Computed values

Within PET-OMat-S+D3(BJ) (machine-learned potential), Cu3AgZn2Si2S8 [P1] is found to have a V/N of 18.3 A^3/atom.
HfIrGe [Pnma] was studied in DFT-PBEsol, where its V/N equals 16.2 A^3/atom.
SnGeSeTe [R3m] was studied in PET-MAD-S 1.6 (machine-learned potential) (remark: doubtful: it relaxed to a cell whose proportions differ from the given one's by over 8%), where its V/N equals 28.5 A^3/atom.
Within DFT-PBEsol, Nb2In5 [P4/mbm] is found to have a V/N of 21.1 A^3/atom.
Within DFT-r2SCAN, ScGeO [P4/nmm] is found to have a V/N of 15.6 A^3/atom.
Y6AsBi4Sb [C2] was studied in SevenNet-l3i5 (machine-learned potential), where its V/N equals 30.4 A^3/atom.
ordered Zr0.25Ti0.75N [I4/mmm] was studied in DFT-PBEsol, where its V/N equals 10.0 A^3/atom.
orthorhombic perovskite YGaO3 was studied in MACE-MPA-0+D3(BJ) (machine-learned potential), where its V/N equals 11.2 A^3/atom.
Within PET-MAD-S 1.6 (machine-learned potential), B4AlSb3As2 [Imm2] is found to have a V/N of 18.0 A^3/atom.
Ti4Ta3NbTe4 [I4mm] was studied in rev-vdW-DF2, where its V/N equals 21.0 A^3/atom.
ZrCuAl [P-6m2] was studied in PET-MAD-S 1.6 (machine-learned potential), where its V/N equals 16.9 A^3/atom.
MgHfZrPd [P4mm] was studied in DFT-PBEsol, where its V/N equals 19.4 A^3/atom.
Within DFT-HSE06, Pb5STe4 [Immm] is found to have a V/N of 32.9 A^3/atom.
Within DFT-PBEsol, ZrV2N [P4/nmm] is found to have a V/N of 12.8 A^3/atom.
Within PET-OMAD-S (machine-learned potential), Ag2HgGeTeS3 [P1] is found to have a V/N of 24.3 A^3/atom.
CaY2Cu6 [P6/mmm] was studied in DFT-PBEsol, where its V/N equals 17.9 A^3/atom.
Within DFT-HSE06, BaAlAsPO8 [P3m1] is found to have a V/N of 14.3 A^3/atom.
SbAsTe3 [Pnma] was studied in r2SCAN+D3(BJ)-ATM, where its V/N equals 31.7 A^3/atom.
Within DFT-r2SCAN, Cd2Ga8Sb8TeS [Pm] is found to have a V/N of 29.0 A^3/atom.
MgBe3Cd2Se6 [P1] was studied in SevenNet-l3i5 (machine-learned potential), where its V/N equals 22.6 A^3/atom.
Ta4RhSn [I422] was studied in DFT-r2SCAN, where its V/N equals 18.2 A^3/atom.
Hf2TiMo9 [Immm] was studied in r2SCAN+SOC, where its V/N equals 16.4 A^3/atom.
TaNbVW [F-43m] was studied in r2SCAN+SOC, where its V/N equals 16.3 A^3/atom.
HgZn4Se3STe [Pm] was studied in DFT-PBEsol, where its V/N equals 23.9 A^3/atom.